DFT results

compound & symmetry & system & theory & remark & result \\
\hline
TaPbNO$_{2}$ & P4/mmm & in the BaTaNO$_{2}$ lattice & DFT (PBEsol) & - & hole effective mass m$_{h}$* harmonically averaged over directions 0.341 mₑ; Hill shear modulus 104.0 GPa; Hill Young's modulus E$_{H}$ 263.0 GPa; elastic stiffness constant C$_{11}$ 335.6 GPa; elastic stiffness constant C$_{12}$ 94.96 GPa \\
Ni$_{2}$PbF$_{6}$ & P$\bar{3}$1m & - & DFT (PBEsol) & - & hole effective mass m$_{h}$* harmonically averaged over directions 2.301 mₑ; largest single-site spin moment (m$_{max}$) 1.660 Bohr magnetons \\
Sn$_{3}$Pb$_{4}$S$_{7}$ & Imm2 & - & hybrid DFT (HSE06) & doubtful: the gap is so narrow that the bands may be inverted & hole effective mass m$_{h}$* harmonically averaged over directions 0.086 mₑ \\
Mo$_{2}$WSe$_{4}$Te$_{2}$ & P3m1 & - & SOGGA & - & hole effective mass m$_{h}$* harmonically averaged over directions 0.669 mₑ \\